First-principles data

orthorhombic Co4Ir2TaTi (Pmm2, #25) | mBEEF | density of states within about 0.4 eV of the Fermi level 0.763 states/eV per atom
orthorhombic Zr4N (Cmce, #64) | r2SCAN meta-GGA | density of states within about 0.2 eV of the Fermi level 0.651 states/eV per atom
rhombohedral Ti3ZrC3N (R3m, #160), neutral titanium vacancy (V(Ti)) (site 3 of 3), 32-atom cell, from the pure elements | DFT (PBEsol) | formation energy 7.30 eV
melanothallite (Cu2OCl2), sulfur-for-chlorine substitution (S(Cl)), 25% S | r2SCAN meta-GGA | lattice constant c 9.830 Å | mean distance from the doped site to its 2 nearest neighbours 2.158 Å | change in volume per atom 1.317 %